Calculated properties

crystal  symmetry  system  measured  theory  remark  result
Ba2Ag2ZnO2S2  I4/mmm  -  -  SevenNet-0+D3(BJ) (machine-learned potential)  -  energy of formation -1.49 eV/atom
IrRh2Co2Pt3  Fmmm  -  -  PBEsol+DMFT  -  largest lasting moment of a d shell in the paramagnet 1.184 μB; largest instantaneous moment of a d shell 1.780 μB; mass enhancement of the quasiparticles 1.990
Hf4WSe8Te2  P3m1  -  -  HSE06  doubtful: it includes the strain energy of another functional's geometry  energy of formation -1.11 eV/atom
ZnInAsS  R3m  in the CdInAsS lattice  -  PET-MAD-S 1.6 (machine-learned potential)  -  shear modulus (Hill average) 22.96 GPa; Young's modulus (Hill average) 57.06 GPa; elastic constant C11 65.99 GPa; elastic constant C12 25.94 GPa; elastic constant C13 15.71 GPa; elastic constant C33 86.04 GPa
α2-Ti3Al  -  shear strain of +5.4% between the [1-100] and [0001] directions  unstrained Ti3Al (P63/mmc): band gap = 0 eV (metallic, no gap)  SCAN+rVV10  -  calculated band gap 0.00 eV
Fe2Rh3Pt2  C2/m  -  -  r2SCAN+rVV10  not the ground state  calculated band gap 0.00 eV
Sc3InO  Pm-3m  -  -  MS1  -  density of states within about 0.2 eV of the Fermi level 0.718 states/eV per atom
cubic KMnCl3  -  -1% (111) biaxial strain  -  SCAN+rVV10  -  net moment 0.00 μB/atom
Ta8Ge  I4/mmm  -  -  PET-OMat-S (machine-learned potential)  -  volume 18.0 Å³/atom
TiN  P63/mmc  -  TiN (cubic, Fm-3m): formation enthalpy = -338.1 kJ/mol (298 K)  MACE-MPA-0 (machine-learned potential)  -  energy of formation -1.53 eV/atom
Ag2CuPS4  Ama2  -  -  LDA  doubtful: it includes the strain energy of another functional's geometry  energy relative to the I-4 order 11.98 meV/atom
Ga2AlB2N5  R3m  at 9 GPa  -  r²SCAN  -  volume 8.7 Å³/atom
K2NaUF6  Fm-3m  -  -  HSE06  -  largest spin moment on one atom 2.303 μB
Mg2HfGeO6  R3  -  -  HSE06+BSE  -  refractive index at 589 nm with excitons 2.008
InAg2Sb  P4/mmm  -  -  r²SCAN  -  energy of formation 0.16 eV/atom
AuAg8  I4/mmm  -  -  LDA  -  density of states within about 0.2 eV of the Fermi level 0.276 states/eV per atom
RbBaP  F-43m  -  -  LDA  -  hole mass (harmonic mean over directions) 1.031 m_e; shear modulus (Hill average) 10.30 GPa; Young's modulus (Hill average) 27.41 GPa; elastic constant C11 48.44 GPa; elastic constant C12 16.35 GPa
Ga5N2P2As  C2  C2 order  -  PET-OMat-S+D3(BJ) (machine-learned potential)  -  volume 16.7 Å³/atom
LuFeGe2  Cmcm  -  -  vdW-DF2  -  density of states within about 0.2 eV of the Fermi level 0.806 states/eV per atom
SrFeCr2O8  P-3m1  -  -  PET-OMat-S (machine-learned potential)  -  shear modulus (Hill average) 24.33 GPa; Young's modulus (Hill average) 64.17 GPa; elastic constant C11 105.7 GPa; elastic constant C12 50.85 GPa; elastic constant C13 37.38 GPa; elastic constant C33 78.35 GPa
CoSnBr6  R-3  -  -  PBEsol  -  elastic constant C44 23.30 GPa; largest spin moment on one atom 2.275 μB; Poisson's ratio (Hill average) 0.228; longitudinal speed of sound in a polycrystal 3.107 km/s; transverse speed of sound in a polycrystal 1.844 km/s; elastic Debye temperature 204.2 K
MoW3Rh8  Pm  -  -  r²SCAN  -  volume 14.2 Å³/atom
Sr2Ti2SnO8  C2/m  -  -  PBEsol  doubtful  hole mass (harmonic mean over directions) 1.733 m_e
Hf2ZrO  Cc  -  -  PBEsol  -  density of states within about 0.2 eV of the Fermi level 0.353 states/eV per atom; shear modulus (Hill average) 76.05 GPa; Young's modulus (Hill average) 195.8 GPa; Poisson's ratio (Hill average) 0.287; longitudinal speed of sound in a polycrystal 4.740 km/s; transverse speed of sound in a polycrystal 2.590 km/s